Simulation summary

Formula  Symmetry  Functional  Result
La₂Pd₄BiAs₃  P4̄m2  r2SCAN  As-4p N(E_F) per eV per As atom 0.58
Ba₃Sr₂Al₅Sn  P6̄m2  r2SCAN  avg. Bader charge (Ba) 1.02 e; avg. Bader charge (Sr) 1.27 e; avg. Bader charge (Al) -0.68 e; avg. Bader charge (Sn) -2.19 e
TlAg₂CdCl₈  P2/m  r²SCAN+rVV10  avg. Bader charge (Tl) 1.38 e; avg. Bader charge (Ag) 0.78 e; avg. Bader charge (Cd) 1.23 e; avg. Bader charge (Cl) -0.52 e
ZnIn12Bi3  P4/mmm  r2SCAN  avg. Bader charge (Zn) -0.08 e; avg. Bader charge (In) 0.09 e; avg. Bader charge (Bi) -0.32 e